Calculations on an ordered AlP0.2As0.2Sb0.6(010) slab (space group Imm2) (d_slab = 6.3 Å) with HSE12 (remark: doubtful: it includes the strain energy of another functional's geometry) yield a surface energy γ of 0.75 J/m².
With HSE06 hybrid DFT, we obtain for Au substituting for Ag in AgInTe2 (space group I-42d) (1 in 8) a theoretical widest gap in the density of states around EF of 0.810 eV and a theoretical gap between the highest occupied and lowest unoccupied levels of 0.810 eV. Experimentally, undoped AgInTe2 (chalcopyrite, I-42d) has a band gap of 0.96 eV.
Calculations on an AuK2Cs3As2(11-20) slab (space group R-3m) (d_slab = 14.9 Å) with DFT (PBEsol) yield an electron affinity χ of 1.91 eV.
Calculations on an ordered Ba0.8Sr0.2Au(110) slab (space group P4/mmm) (d_slab = 11.0 Å) with r2SCAN meta-GGA yield an average DOS within approximately ±0.2 eV of the Fermi level of 0.876 states/eV per atom.
With BEEF-vdW, we obtain for a FeHfGe(001) slab (space group I4/mmm) (d_slab = 19.7 Å) (remark: doubtful: it includes the strain energy of another functional's geometry) a surface energy γ of 1.77 J/m².
With HSE12s, we obtain for the (100) surface of NaLaTiO4 (space group P4/nmm) (9.4 Å film) a theoretical band-gap energy of 4.53 eV.
Calculations on an InZn2La(001) slab (space group Pmma) (d_slab = 7.7 Å) with DFT (PBEsol) yield a work function of 3.59 eV.
With r2SCAN meta-GGA, we obtain for NiFr2Cl6 (space group Fm-3m) a mean atomic volume of 31.6 A^3/atom.
With r²SCAN+SOC, we obtain for a Mo atom occupying a Hf lattice site (Mo(Hf)) (4-fold site) in Ti6Hf2C5 (space group Cm) (1 of 4 replaced) an average DOS within approximately ±0.4 eV of the Fermi level of 0.443 states/eV per atom.
With SOGGA, we obtain for an AlCo2Zr2(100) slab (space group P4/mbm) (d_slab = 13.7 Å) (remark: doubtful: it includes the strain energy of another functional's geometry) a surface energy γ of 2.34 J/m².
Calculations on a neutral missing S atom (v(S)) (next to 1 Pt and 2 Sn) in a sheet of PtSnTaS6 (27-atom cell, chemical potentials of the pure elements) with rev-vdW-DF2 (remark: doubtful: it includes the strain energy of another functional's geometry) yield a defect formation enthalpy ΔHf of 0.30 eV.
Calculations on a Cl atom occupying an O lattice site (Cl(O)) (next to 4 Gd) in Zr2Gd2O7 pyrochlore (1 of 28 replaced) with DFT (PBEsol) yield a net spin magnetization integrated over the cell of 55 Bohr magnetons and a largest local spin magnetic moment μ_spin of 6.800 Bohr magnetons.
With SCAN+rVV10, we obtain for an Al7Ti3(110) slab (space group C2/m) (d_slab = 3.7 Å) (remark: doubtful: it includes the strain energy of another functional's geometry) a surface energy γ of 2.00 J/m².
Calculations on a CuNiCo5(11-20) slab (space group R3m) (d_slab = 3.7 Å) with r2SCAN meta-GGA yield an average DOS within approximately ±0.2 eV of the Fermi level of 0.777 states/eV per atom, a spin polarization near EF of -56.22 % and a largest local spin magnetic moment μ_spin of 2.122 Bohr magnetons.
With DFT (PBEsol), we obtain for a neutral missing Ba atom (v(Ba)) (next to 3 Rh) in AgRh3Ba8 (space group R-3m) (simulation box of 24 atoms) an average DOS within approximately ±0.4 eV of the Fermi level of 0.683 states/eV per atom.
Calculations on a Pb atom occupying an Al lattice site (Pb(Al)) in purple plague (Al2Au) (1 of 16 replaced) with r2SCAN meta-GGA yield a substitution energy E_sub of 1.64 eV.